Simulation summary

Within DFT-r2SCAN, Bi$_{2}$InSn$_{2}$Tl (space group Pm) (remark: doubtful) is found to have a density of states N(E) averaged over approximately E$_{F}$ ± 0.4 eV of 0.457 states/eV per atom.
ordered Hf$_{1.5}$Ti$_{0.5}$CS (space group P3m1) was studied in SCAN, where its density of states N(E) averaged over approximately E$_{F}$ ± 0.4 eV equals 0.231 states/eV per atom.
Within DFT (LDA), Al$_{6}$Cr$_{6}$Mn (space group Immm) is found to have a density of states N(E) averaged over approximately E$_{F}$ ± 0.4 eV of 0.887 states/eV per atom and a maximum local spin moment of 3.057 μB.
Within mBEEF, In$_{3}$Pu (space group Pm-3m) is found to have a density of states N(E) averaged over approximately E$_{F}$ ± 0.4 eV of 1.397 states/eV per atom and a maximum local spin moment of 5.661 μB.
CS$_{2}$Sc$_{4}$Se (space group Fmmm) was studied in r2SCAN+D3(BJ)-ATM, where its density of states N(E) averaged over approximately E$_{F}$ ± 0.4 eV equals 0.353 states/eV per atom.
Within DFT-HSE06, Ag$_{4}$Au$_{3}$In$_{3}$Zn$_{2}$ (space group P3m1) is found to have a density of states N(E) averaged over approximately E$_{F}$ ± 0.4 eV of 0.288 states/eV per atom.
Within TASK, Sr2MnGa2O6 (space group R-3m) (at 5 GPa) is found to have a density of states N(E) averaged over approximately E$_{F}$ ± 0.4 eV of 0.082 states/eV per atom, a spin polarisation in the vicinity of the Fermi level of 84.82 % and a maximum local spin moment of 3.276 μB.
Mg$_{2}$S$_{5}$Se$_{2}$Sn$_{5}$ (space group R3m) was studied in DFT-r2SCAN, where its density of states N(E) averaged over approximately E$_{F}$ ± 0.4 eV equals 0.053 states/eV per atom.
Within WC, NbSe$_{8}$W$_{3}$ (space group Imm2) is found to have a density of states N(E) averaged over approximately E$_{F}$ ± 0.4 eV of 0.286 states/eV per atom.
Within vdW-DF3-opt1, Ni5Cu4In2Sb (space group P3m1) is found to have a density of states N(E) averaged over approximately E$_{F}$ ± 0.4 eV of 0.652 states/eV per atom.
Within HISS, CoNi$_{8}$Pt$_{2}$ (space group C2/m) is found to have a density of states N(E) averaged over approximately E$_{F}$ ± 0.4 eV of 0.267 states/eV per atom, a spin polarisation in the vicinity of the Fermi level of -22.18 % and a maximum local spin moment of 1.960 μB.
Within DFT-PBEsol, CoCu$_{8}$MnPd$_{2}$ (space group I4mm) is found to have a density of states N(E) averaged over approximately E$_{F}$ ± 0.4 eV of 0.553 states/eV per atom, a spin polarisation in the vicinity of the Fermi level of -23.05 % and a maximum local spin moment of 3.355 μB.
BeCu$_{2}$PbSe$_{4}$ (space group Ama2) was studied in DFT-PBEsol, where its density of states N(E) averaged over approximately E$_{F}$ ± 0.4 eV equals 0.416 states/eV per atom and its E − E(I-42m ordering) equals 20.97 meV/atom.
ordered TaMo$_{0.5}$W$_{0.5}$S$_{4}$ (space group Pmm2) was studied in rVV10, where its density of states N(E) averaged over approximately E$_{F}$ ± 0.4 eV equals 0.485 states/eV per atom.
MnGeTe3 (space group R-3) (no spin) was studied in r2SCAN+rVV10, where its density of states N(E) averaged over approximately E$_{F}$ ± 0.4 eV equals 1.163 states/eV per atom.
Within TASK, Ca$_{4}$Co$_{3}$Ir$_{3}$Pb$_{2}$ (space group R-3m) ((0001)-plane biaxial strain: +2%) is found to have a density of states N(E) averaged over approximately E$_{F}$ ± 0.4 eV of 0.646 states/eV per atom, a spin polarisation in the vicinity of the Fermi level of -32.45 % and a maximum local spin moment of 1.933 μB.
Within TPSS, FeMnNiPt (space group Pmmm) (P = 4.5 GPa) is found to have a density of states N(E) averaged over approximately E$_{F}$ ± 0.4 eV of 0.806 states/eV per atom and a maximum local spin moment of 3.180 μB.
Within DFT-PBEsol, Mg2Mo3O8 (space group C2/m) (remark: doubtful: two programs disagree under PBEsol) is found to have a density of states N(E) averaged over approximately E$_{F}$ ± 0.4 eV of 0.272 states/eV per atom.
AlPt$_{2}$ (space group Pnma) (+1.5% biaxial (100) strain at constant perpendicular cell length) was studied in DFT-r2SCAN, where its density of states N(E) averaged over approximately E$_{F}$ ± 0.4 eV equals 0.357 states/eV per atom, its E(ε) − E(0) equals 9.995 meV/atom and its half-trace of the in-plane stress tensor (compression negative) equals 7.024 GPa.
Bi2Ir2O7 (space group Fd-3m) (+0.75% biaxial strain in the (111) plane) was studied in r2SCAN-L, where its density of states N(E) averaged over approximately E$_{F}$ ± 0.4 eV equals 0.362 states/eV per atom, its E(ε) − E(0) equals 1.260 meV/atom and its half-trace of the in-plane stress tensor (compression negative) equals 2.340 GPa.
Within DFT-r2SCAN, Al$_{5}$Co$_{2}$ (space group P6$_{3}$/mmc) ((11-20)-plane biaxial strain: -0.8%) is found to have a density of states N(E) averaged over approximately E$_{F}$ ± 0.4 eV of 0.254 states/eV per atom, an E(ε) − E(0) of 1.622 meV/atom and a half-trace of the in-plane stress tensor (compression negative) of -2.396 GPa.
Within DFT-PBEsol, S$_{4}$Sn$_{3}$Te$_{4}$Ti (space group C2) ((100)-plane biaxial strain: +1.5%) is found to have a density of states N(E) averaged over approximately E$_{F}$ ± 0.4 eV of 0.416 states/eV per atom, an E(ε) − E(0) of 1.100 meV/atom and a half-trace of the in-plane stress tensor (compression negative) of 0.432 GPa.
Within DFT-HSE06, Au$_{2}$Ba (space group Imma) (fixed BaHg$_{2}$ cell) is found to have a density of states N(E) averaged over approximately E$_{F}$ ± 0.4 eV of 0.287 states/eV per atom, a G$_{Hill}$ of 13.77 GPa, a VRH Young's modulus of 34.35 GPa, a Poisson's ratio ν$_{H}$ in the Hill approximation of 0.247, an isotropic aggregate V$_{P}$ of 2.110 km/s and a transverse sound velocity v$_{t}$ of the polycrystalline aggregate of 1.223 km/s.
Within DFT-PBEsol, In$_{9}$Ir$_{2}$Sr (space group P6/mmm) ((11-20)-plane biaxial strain: -1.2%) is found to have a density of states N(E) averaged over approximately E$_{F}$ ± 0.4 eV of 0.311 states/eV per atom, an E(ε) − E(0) of 2.243 meV/atom and a half-trace of the in-plane stress tensor (compression negative) of -1.187 GPa.